Within r2SCAN+rVV10, Sr2Y3Te6 (C2/m) is found to have a states at Fermi level with spin-orbit coupling of 0.29 per eV per atom.
Within DFT-r2SCAN, orthorhombic CoRh$_5$Ir$_6$ (#71) is found to have a largest spin moment within a sphere of 2.06 μB.
monoclinic SrS$_2$ (#15) was studied in r2SCAN+rVV10, where its bulk modulus equals 46 GPa.
Within DFT-r2SCAN, tetragonal Cu$_3$GeSe$_4$ (#121) is found to have a permittivity at 633 nm (ε1) of 4.1 and a permittivity at 633 nm (ε2) of 5.4.
monoclinic Mo$_4$Mn$_2$Al$_3$C$_3$ (#15) was studied in DFT-r2SCAN, where its magnetic moment equals 0.44 μB per atom.
Within r2SCAN+rVV10, monoclinic C$_5$H$_8$NO$_3$PS (#14) is found to have an electron density of states mass of 11 m_e, an effective density of conduction states at 300 K of 9.3e+20 per cm³, a distance to the next conduction band of 0.00 eV, a hole mass of 6.8 m_e, a hole density of states mass of 6.9 m_e and an effective density of valence states at 300 K of 4.6e+20 per cm³.
Within r2SCAN+U shifted to the HSE06 gap, monoclinic BaFe$_2$F$_8$ (#5) is found to have an onset of direct absorption at 1 per μm of 5.24 eV, a theoretical onset above band gap of 0.01 eV, an onset of direct absorption at 10 per μm of 5.33 eV, a direct absorption at 589 nm of 0.00 per μm and an efficiency of an ideal solar cell 0.5 μm thick by direct absorption of 0.0 %.
Within DFT-r2SCAN, monoclinic Y$_6$AgS$_5$ (#12) is found to have a shear modulus of 48.1 GPa, a Young's modulus of 122 GPa, a Poisson ratio of 0.27, a density of 5.07 g/cm³, a hydrostatic bulk modulus of 88.2 GPa and a universal anisotropy index of 1.1.
Within DFT-r2SCAN, RbLi2Cd2F7 (I4/mmm, tetragonal) is found to have a nearest neighbours (Li–F) of 2.11 Å, a nearest neighbours (Cd–F) of 2.19 Å and a nearest neighbours (Rb–F) of 3.09 Å.
monoclinic La$_2$RhZnIn (#11) was studied in DFT-r2SCAN, where its electrons per atom (filled shells, Zn 3d) equals 9.9, its band centre from the Fermi level (filled shells, Zn 3d) equals -7.22 eV, its electrons per atom (filled shells, In 5s) equals 1.3, its band centre from the Fermi level (filled shells, In 5s) equals -5.43 eV, its electrons per atom (filled shells, In 5p) equals 2.6 and its band centre from the Fermi level (filled shells, In 5p) equals -1.56 eV.
YAgS2 (I41md) was studied in DFT-HSE06, where its theoretical band gap equals 1.88 eV.
cubic CaPd$_2$Bi (#225) was studied in DFT-r2SCAN, where its absorption of a small sphere in water (400 to 700 nm) equals 19 μm²/μm³ and its absorption of a small sphere in water (700 to 1350 nm) equals 9.9 μm²/μm³.
Y2Ti4O11 (C2/c) was studied in DFT-r2SCAN, where its hole mass (at 2° from the normal to the ab plane) equals 3.3 m_e, its hole mass (along b) equals 6.8 m_e and its hole mass (at 2° from a) equals 9.6 m_e.
Within DFT-r2SCAN, ilmenite-type LiTaO$_3$ (#148) is found to have a nearest neighbours (Ta–O) of 1.91 Å and a nearest neighbours (Li–O) of 2.14 Å.
Within DFT-r2SCAN, orthorhombic Ba$_4$TiIrO$_8$ (#65) is found to have a formation energy of -2.72 eV per atom.
Ba2PtAu3Sn4 (P-4m2) was studied in DFT-r2SCAN, where its width of hyperbolic range equals 0.00 eV and its mean interband ε2 from 800 to 2500 nm equals 28.